Calculated properties

## RbSmS4 (P4/nbm)
r²SCAN+rVV10 results
formation energy from the elements: -1.46 eV per atom